Computed values

Within PBEsol+U, C₂CdFeO₆ in R-3, No. 148 (lattice fixed to that of CaCdC₂O₆) is found to have a magnetic moment of 0.40 μB/atom. trimanganese tetroxide in Fdd2, No. 43 (-2.4% strain along the [001] axis, no transverse cell relaxation) was studied in optB88-vdW, where its magnetic moment equals 0.00 μB/atom. When unstrained Mn3O4 (spinel) is measured, the saturation moment per atom is 0.264 μB. A two-dimensional structure of manganese thiophosphate was studied in DFT-PBEsol (remark: not the ground state; doubtful), where its magnetic moment equals 0.91 μB/atom. Within DFT-PBEsol, Ca₂MnO₆Pb in I4/m, No. 87 is found to have a magnetic moment of 0.30 μB/atom. Within DFT-PBEsol, Y3ErNi4Sb4 in P-43m is found to have a magnetic moment of 0.23 μB/atom. Ag₃CrCs₂O₄ in Ibam, No. 72 was studied in PBE+U, where its magnetic moment equals 0.20 μB/atom. CdNiO₆Ti₂ in R3, No. 146 (lattice fixed to that of NiZnTi₂O₆) was studied in DFT-PBEsol, where its magnetic moment equals 0.20 μB/atom. Ba₂HgMnS₄ in P4/mmm, No. 123 (+4.5% shear, axes [100] and [001]) was studied in revPBE, where its magnetic moment equals 0.53 μB/atom.